DFT results

r2SCAN+rVV10 gives a full inhibitor layer of 1-hexene (bound by BuCHCH2 → C6H11* + ½ H2) on bare copper(111) (2.7 molecules per nm² in a 1.48 nm² surface cell) (remark: the full layer is unfavourable at 200 °C and 100 Pa) an average carbon–copper distance for the bonds that attach the adsorbate to the surface of 2.12 Å, a mean Bader charge of the largest adsorbed fragment of a molecule of -0.33 e and a Δμ per cell vs. the uninhibited surface (positive for positive end outward) of 1.14 e Å.